Simulation summary

* Sc4InN3 (#194): DFT (r2SCAN) bandwidth of hyperbolic dispersion 0.51 eV, chroma C* 12, lightness L* 66, colour coordinate a* 1, CIELAB yellow-blue coordinate b* 12, minimum principal-axis plasma energy ħω_p,min 0.92 eV
* Pd7Te (#225): DFT (r2SCAN) bandwidth of hyperbolic dispersion 0.00 eV, chroma C* 7, lightness L* 84, colour coordinate a* -2, CIELAB yellow-blue coordinate b* 7, minimum principal-axis plasma energy ħω_p,min 2.73 eV
* ZrCoSn (#189): DFT (r2SCAN) bandwidth of hyperbolic dispersion 0.04 eV, chroma C* 2, lightness L* 78.7, colour coordinate a* 0.00, CIELAB yellow-blue coordinate b* 2, minimum principal-axis plasma energy ħω_p,min 0.85 eV
* Pt5Ag7 (#6): DFT (r2SCAN) bandwidth of hyperbolic dispersion 0.00 eV, chroma C* 5, lightness L* 82, colour coordinate a* 2, CIELAB yellow-blue coordinate b* 4, minimum principal-axis plasma energy ħω_p,min 4.20 eV
* HoMn2Ge2 (I4/mmm): DFT (r2SCAN) bandwidth of hyperbolic dispersion 0.00 eV, chroma C* 1, lightness L* 73.3, colour coordinate a* -1, CIELAB yellow-blue coordinate b* 1, minimum principal-axis plasma energy ħω_p,min 1.63 eV